Within DFT (r2SCAN), amorphous Hf44Zr39Sc17 oxide (remark: a learned potential made the glass) is found to have a static dielectric constant of 20.2.